DFT results

At the r²SCAN level, a complex of S-site F and interstitial H in molybdenite (molybdenum disulfide) in P6₃/mmc (2H polytype, experimental lattice constants, charge state 0) (remark: such values missed their lab check, which had only other elements) shows an initial-state S 2p core-level binding energy shift relative to the pristine crystal for an atom 3.6 Å from the defect center of -0.01 eV, an initial-state S 2p core-level binding-energy shift relative to the perfect crystal, averaged over 2 atoms 3.7 Å from the defect center of -0.01 eV, an initial-state Mo 3d core-level binding energy shift relative to the pristine crystal for an atom 4.1 Å from the defect center of 0.00 eV, an initial-state S 2p core-level binding-energy shift relative to the perfect crystal, averaged over 2 atoms 4.3 Å from the defect center of -0.13 eV, an initial-state S 2p core-level binding-energy shift relative to the perfect crystal, averaged over 2 atoms 4.4 Å from the defect center of 0.12 eV and an initial-state Mo 3d core-level binding energy shift relative to the pristine crystal for an atom 4.9 Å from the defect center of -0.09 eV.